First-principles data

Ti2Ir3Al in P-3m1, (11-20) surface; r2SCAN; surface energy: 1.5 J/m2
Rh2InAl in Fm-3m, (110) slab; r2SCAN+rVV10; surface energy: 1.7 J/m2
Cs2AuH2 in I4/mmm, (101) slab; r2SCAN+rVV10; surface energy: 0.2 J/m2
CsYTe4 in I4/mcm, (001) surface; r2SCAN+rVV10 (remark: may be polar); surface energy: 0.6 J/m2
Cr2C in Pnnm, (011) slab; r2SCAN; surface energy: 2.4 J/m2
Cs2C2O4 in P2_1/c, (010) slab; r2SCAN+rVV10; surface energy: 0.3 J/m2
CoNi2B in Pnma, (122) slab; r2SCAN; surface energy: 2.5 J/m2
C49 HfSi2, (010) slab; r2SCAN; surface energy: 1.8 J/m2
Be2GeSiN4 in I-42m, (001) surface; r2SCAN; surface energy: 2.7 J/m2
RbCa3Ge4 in Pmmn, (001) slab; r2SCAN; surface energy: 0.1 J/m2
Na3Li3Sb2 in P3m1, (10-10) slab; r2SCAN+rVV10; surface energy: 0.4 J/m2
CdBe3Te4 in P-43m, (110) surface; r2SCAN+rVV10; surface energy: 0.5 J/m2